According to HSE06, neutral interstitial H in tetragonal BiMnNa (P4/nmm, No. 129) (24-atom cell, from the pure elements) (remark: doubtful: it includes the strain energy of another functional's geometry) has a defect formation enthalpy ΔH<sub>f</sub> of 1.25 eV.